First-principles data

| formula | symmetry | system | functional | remark | calculated maximum bandgap in the neighbourhood of the Fermi energy [eV] | calculated energy gap between occupied and unoccupied states [eV] | net magnetic moment of the simulation cell (spin only) [μB] | maximum atom-resolved spin moment [μB] |
|---|---|---|---|---|---|---|---|---|
| monoclinic In6GaAlN8 | Pm, No. 6 | neutral missing nitrogen atom (site 6 of 8), 32-atom simulation cell | HSE06 hybrid DFT | doubtful: the moment doesn't fit the electron count, so bands are partly filled on this k-mesh | 1.471 | 0.000 | 0.750 | 0.092 |